Simulation summary

Task: estimate the GGA-PBE result for antifluorite Na₂S (110) (7.0 Å film).
Answer: electron affinity 2.48 eV

Q: What does PBE0@PBE give for a sheet of BiI₃?
A: The electron affinity is 3.53 eV.

Task: estimate the GGA-PBEsol result for a sheet of ordered GeS₀.₅Se₀.₅ (space group Pmc2₁) (2 layers) (remark: doubtful).
Answer: electron affinity 3.69 eV

Q: What does GGA-PBEsol give for a sheet of Sb₂Se₃?
A: The electron affinity is 4.45 eV.

Task: estimate the HSE06 hybrid DFT result for YScInN₃ (112̄0) (space group P3m1) (8.4 Å film).
Answer: electron affinity 2.40 eV

Q: What does PW91 give for the (0001) surface of Li2MnO2 (space group P-3m1) (20.9 Å film)?
A: The electron affinity is 0.62 eV.

Q: What does PBE+D3(BJ) give for a sheet of SnPt2SSe5 (space group Cm) (2 layers) (remark: doubtful)?
A: The electron affinity is 4.82 eV.

Q: What does r2SCAN meta-GGA give for a sheet of GeBiSbTe₄ (space group R3m) (1 layer) (remark: doubtful)?
A: The electron affinity is 4.21 eV.

Q: What does HSE06 hybrid DFT give for neutral Ge on the Sn site (next to 3 S and 3 Se) in a sheet of Sn₂GeS₂Se₄ (27-atom cell) (remark: doubtful)?
A: The electron affinity is 5.10 eV.

Q: What does GGA-PBEsol give for the (11-20) surface of CuZnSTe (space group R3m) (7.6 Å film)?
A: The electron affinity is 4.96 eV.

Task: estimate the r2SCAN meta-GGA result for the (11-20) surface of LiGaTe2 (space group R3m) (15.4 Å film).
Answer: electron affinity 4.63 eV

Q: What does GGA-PBE give for a sheet of GeTe?
A: The electron affinity is 3.39 eV.

Task: estimate the HSE06@PBE result for a sheet of r-BN (space group R3m) (2 layers) (remark: doubtful).
Answer: electron affinity 0.83 eV
Measurements on BN (cubic, F-43m) find an electron affinity of -0.3 eV.

Q: What does HSE06@PBE give for SnSSe (110) (space group Imma) (5.3 Å film)?
A: The electron affinity is 4.49 eV.

Q: What does PBE+D3 give for rutile-type SiO₂ (110) (15.0 Å film)?
A: The electron affinity is 4.17 eV.
Measurements on SiO2 (amorphous) find an electron affinity of 0.9 eV (298 K).

Task: estimate the PBE+D3(BJ) result for a (110) film of Na₂Te (about 8 Å thick, with Ag for the outermost Na).
Answer: electron affinity 4.95 eV

Task: estimate the GGA-PBEsol result for InGaAl₂P₄ (010) (space group Cm) (9.8 Å film).
Answer: electron affinity 4.54 eV

Task: estimate the HSE06@PBE result for CuPt-ordered GaP₀.₅As₀.₅ (112̄0) (5.9 Å film).
Answer: electron affinity 4.63 eV

Task: estimate the HSE06 hybrid DFT result for a sheet of MnPtS4 (space group P2/m) (1 layer) (remark: doubtful: the step to a band edge, which was taken from another method's bands, may not hold here).
Answer: electron affinity 5.53 eV

Q: What does GGA-PBEsol give for a sheet of SnSiSSe₃ (remark: doubtful)?
A: The electron affinity is 5.71 eV.

Task: estimate the HSE06 hybrid DFT result for the (11-20) surface of ilmenite-type MgSnO3 (space group R-3) (5.3 Å film).
Answer: electron affinity 4.42 eV

Q: What does GGA-PBE give for the (11-20) surface of ScAlO3 (space group R3c) (10.2 Å film)?
A: The electron affinity is 2.78 eV.

Q: What does r2SCAN meta-GGA give for Ge₅Si (010) (space group Imm2) (18.1 Å film, hydrogen-capped)?
A: The electron affinity is 3.52 eV.

Task: estimate the PBE+D3(BJ) result for zinc-blende GaBi (110) (9.1 Å film).
Answer: electron affinity 3.98 eV